{"formula": "polar Pca2_1 HfO2(111) slab between the (0001) faces of two ruthenium electrodes shorted together", "case": "8 cation planes thick, hcp Ru strained to fit the film, abrupt single-domain model, polarization counted from cubic fluorite", "xc": "PBEsol on r²SCAN+rVV10 geometries", "remark": "the same calculation in HSE06 missed its lab check", "n-type Schottky barrier with polarisation pointing away from the interface [eV]": 1.82, "n-type SBH (polarization into the interface) [eV]": 2.04, "hole Schottky barrier height with polarization pointing away from the interface [eV]": 2.55, "φBp at the interface where P points from the film into the electrode [eV]": 2.33}